Simulation summary

MgZn₂HgTe₄ (space group I-42m) | SevenNet-l3i5 (machine-learned potential) | enthalpy of formation: -0.49 eV per atom